Computed values

compound, symmetry, method, mixing energy relative to TaMnPt₂ and TaVPt₂ in the I4/mmm structure [meV/atom], Hill-averaged Poisson ratio, longitudinal wave velocity of the polycrystalline aggregate [km s⁻¹], polycrystalline shear wave velocity [km s⁻¹], elastic Debye temperature θD [K]
MnPt₄Ta₂V, "Cmmm, orthorhombic", PBEsol, 11.35, 0.281, 4.993, 2.755, 372.6